First-principles data

- shorted capacitor of monoclinic (P21/c) Hf0.5Zr0.5O2 (001) between Ta-ended TaN(111) electrodes, 8 cation planes thick, ordered alloy, clamped to the polar phase's lattice, twofold axis a along the polar phase's long axis, rock-salt TaN strained to fit the film, abrupt single-domain model: LDA on r2SCAN+rVV10 geometries (remark: not checked against measurements; a band edge may be pinned at the Fermi level; an electrode reconstructed in the reference capacitor) part of the energy relative to the polar capacitor that comes from the two interfaces and the field -0.02 J/m²